Calculated properties

Crystal; Symmetry; Theory; Result
Mo5Ge3; P63/mcm, hexagonal; optB88-vdW; mean atomic volume 15.5 Å3/atom
haydeeite (Cu3Mg(OH)6Cl2); -; r2SCAN+D4; "speed of sound for longitudinal waves 5.14 km s⁻¹; shear sound velocity 2.92 km s⁻¹; Debye temperature 434 K"